w-BN [P63mc], (11-20) surface, 7.7 Å film | LDA | ionization potential (IP): 6.9 eV
RbAuO [I4/mmm], (110) surface plane, t_film = 20.9 Å | LDA | electron affinity χ: 1.9 eV
MoB2, (11-20) film, about 11 Å thick | r2SCAN | work function Φ: 5.3 eV
Hf4C3N [Pm-3m], neutral hafnium vacancy (V_{Hf}) (next to 4 C and 2 N), 32-atom simulation cell | PBE | mean density of states in a window of roughly ±0.4 eV centred on EF: 0.180 states/eV per atom
Ta2NbCN2 [Amm2], (010) surface plane, t_film = 13.7 Å | LDA | nearest-neighbor distance averaged over all atoms: 2.053 angstrom | z_max − z_min of the slab's atomic positions: 12.68 angstrom | separation of the closest pair of atoms: 1.971 angstrom
MgSiN2 [R-3m], (10-10) surface, 5.7 Å film | PBEsol | surface formation energy: 3.7 J/m^2
Sn2Ge3S2Te3 [Cm] | PET-MAD-S 1.6 (machine-learned potential) | formation energy: -0.2 eV per atom
NbSnS4 [P3m1], neutral niobium vacancy (V_{Nb}), 24-atom simulation cell | r²SCAN+D3(BJ) | average outward relaxation of the first-neighbor shell around the defect: -0.027 angstrom | maximum change in position of a host atom: 0.506 angstrom